Calculated properties

Q: What does PBEsol+D3(BJ) give for a neutral Te vacancy (site 1 of 12) in BiInSb6Te12 (P1) (40-atom cell, from the pure elements) (remark: doubtful: it includes the strain energy of another functional's geometry)?
A: The formation energy E_f is 1.96 eV.

Q: What does DFT (r2SCAN) give for the (11-20) surface of WMoGe2 (P-6m2) (11.1 Å film)?
A: The surface energy is 2.18 J m-2.

Q: What does PET-MAD-S 1.6 (machine-learned potential) give for a neutral native Ta interstitial (Ta_i) in C2NbTa (P31m, trigonal) (relative to the pure elements, supercell of 36 atoms)?
A: The formation energy E_f is 2.71 eV.

Q: What does DFT (PBEsol) give for a N dopant on a S site (N_S) (site 4 of 4) in CrCsP2S7 (C2, monoclinic) (substitution level 1/28) (remark: doubtful: two programs disagree under PBEsol)?
A: The highest spin moment of any atom is 2.646 μ_B.

Task: estimate the DFT-LDA result for Ag2BaPd(11-20) surface (R-3m, rhombohedral) (9.3-Å-thick slab) (remark: doubtful: it includes the strain energy of another functional's geometry).
Answer: surface energy 1.06 J m-2

Q: What does DFT (PBEsol) give for Pb2SSe (I41/amd, tetragonal)?
A: The ΔE_f is -0.55 eV atom⁻¹.

Q: What does optPBE-vdW give for a (001) slab of tin niobate (SnNb2O6) (C2/c, monoclinic) (8.3-Å-thick slab) (remark: doubtful: it includes the strain energy of another functional's geometry)?
A: The surface energy is 0.80 J m-2.

Task: estimate the hybrid DFT (HSE06) result for a neutral Al antisite on the Ga site (Al_Ga) in AlGaMgO4 (C2/m, monoclinic) (supercell of 42 atoms).
Answer: theoretical widest band gap in the vicinity of the Fermi level 5.737 eV and theoretical highest occupied to lowest unoccupied eigenvalue gap 5.737 eV

Q: What does DFT (PBEsol) give for Ca3Al2Si2 (Immm)?
A: The ΔE_f is -0.44 eV atom⁻¹.

Task: estimate the r2SCAN+SOC result for an Al dopant on a Co site (Al_Co) (site 3 of 4) in Co4Fe6NiPt (P4mm, tetragonal) (25% Al-doped).
Answer: DOS within ~0.4 eV of E_F 0.629 states/eV per atom, net magnetic moment of the simulation cell (spin only) 23.59 μ_B, highest spin moment of any atom 3.183 μ_B and largest magnitude of the atomic orbital moment μ_L 0.062 μ_B

Q: What does DD-RSH-CAM give for CsHg2InTe4 (I222, orthorhombic)?
A: The theoretical widest band gap in the vicinity of the Fermi level is 2.518 eV and the theoretical highest occupied to lowest unoccupied eigenvalue gap is 2.518 eV.

Task: estimate the DFT (r2SCAN) result for a Cd dopant on an Al site (Cd_Al) in AlPd3Pt4 (C2/m, monoclinic) (substitution level 1/4).
Answer: DOS within ~0.4 eV of E_F 0.972 states/eV per atom

Q: What does PBEsol+DMFT give for Cl6Cs2CuMn(100) surface (I4/mmm, tetragonal) (3.6-Å-thick slab)?
A: The largest local d moment surviving at long times in the paramagnet is 4.096 μ_B and the largest instantaneous d-electron local moment is 4.182 μ_B.

Task: estimate the HISS result for Cu5Sc4Zr(101) surface (P4/mmm, tetragonal) (12.6-Å-thick slab) (remark: doubtful: it includes the strain energy of another functional's geometry).
Answer: surface energy 1.73 J m-2

Task: estimate the DFT (r2SCAN) result for Cd substituting for Zn (site 2 of 2) in MgZn2O3 (P21/m) (1 in 8).
Answer: length of lattice vector a 5.253 Å, b-axis lattice constant 3.038 Å, length of lattice vector c 7.450 Å, average distance from the impurity site to the 6 nearest atoms 2.257 Å and relative change in volume per atom 3.180 %

Q: What does hybrid DFT (HSE06) give for a neutral Mg antisite on the Zn site (Mg_Zn) (site 1 of 4) in CdMg2O7Zn4 (R3m, rhombohedral) (relative to the pure elements, supercell of 42 atoms)?
A: The formation energy E_f is -2.37 eV.

Q: What does HISS give for GePtYb(010) surface (Pnma, orthorhombic) (8.7-Å-thick slab) (remark: doubtful)?
A: The DOS within ~0.2 eV of E_F is 0.301 states/eV per atom.

Task: estimate the hybrid DFT (HSE06) result for Al7Fe9In5 (P1, triclinic) (remark: doubtful: it includes the strain energy of another functional's geometry).
Answer: alloy formation enthalpy from the C2/m parent compounds Fe3Al4 and Fe3In4 60.06 meV atom⁻¹

Q: What does DFT (PBEsol) give for the (001) surface of Co3Si (Cmcm) (10.9 Å film)?
A: The DOS within ~0.2 eV of E_F is 0.947 states/eV per atom and the highest spin moment of any atom is 1.748 μ_B.

Q: What does DFT (PBEsol) give for Ca2SiTe4 (Cmmm, orthorhombic)?
A: The compression modulus is 31 GPa.

Task: estimate the hybrid DFT (HSE06) result for a (110) film of V2Mo (about 11 Å thick, with Nb for the outermost V).
Answer: DOS within ~0.2 eV of E_F 0.617 states/eV per atom

Task: estimate the hybrid DFT (HSE06) result for KN2Ta(110) surface (I-42d, tetragonal) (6.1-Å-thick slab).
Answer: ⟨d_NN⟩ 2.106 Å, vertical distance between the film's topmost and bottommost nuclei 4.884 Å and min. internuclear distance 1.784 Å

Task: estimate the GW (G₀W₀@HSE06) result for a neutral Mn vacancy (V_Mn) in C6Mn2N6Ru (P-31m, trigonal) (supercell of 30 atoms) (remark: doubtful).
Answer: theoretical widest band gap in the vicinity of the Fermi level 3.183 eV

Task: estimate the PET-OMat-S (machine-learned potential) result for a Zn dopant on an Al site (Zn_Al) (site 1 of 4) in Al6As5Sb (Pmm2, orthorhombic) (substitution level 1/12).
Answer: energy of substitution 0.79 eV

Task: estimate the DFT (r2SCAN) result for a neutral Ti antisite on the Zr site (Ti_Zr) (site 3 of 3) in C5MoTiZr3 (Cm, monoclinic) (relative to the pure elements, supercell of 30 atoms) (remark: doubtful: it includes the strain energy of another functional's geometry).
Answer: formation energy E_f -0.04 eV

Q: What does HSE12 give for a Cl dopant on a N site (Cl_N) (site 2 of 2) in CN3Nb8 (P-3m1, trigonal) (substitution level 1/12)?
A: The DOS within ~0.4 eV of E_F is 0.324 states/eV per atom.

Q: What does r2SCAN+D3(BJ) give for Br6Mn2Pb (C2/m, monoclinic)?
A: The volume per atom is 29.9 Å³/atom.

Task: estimate the DFT (PBEsol) result for IrRuScZr(110) surface (F-43m, cubic) (9.1-Å-thick slab).
Answer: surface energy 2.22 J m-2

Task: estimate the r2SCAN+rVV10+SOC result for a Pb dopant on a Pt site (Pb_Pt) in pyrite-type platinum pernitride (substitution level 1/16).
Answer: energy of substitution 3.13 eV

Q: What does SevenNet-l3i5 (machine-learned potential) give for O12Ru2Y5 (C2/m, monoclinic)?
A: The compression modulus is 159 GPa.

Q: What does DFT (r2SCAN) give for Zn substituting for Al in Hf2PtAl2 (P4/mbm) (1 in 16)?
A: The energy of substitution is 0.72 eV.

Q: What does CHGNet 0.3.0 (machine-learned potential) give for the (100) surface of UVC2 (Pnma) (5.5 Å film)?
A: The surface energy is 2.43 J m-2.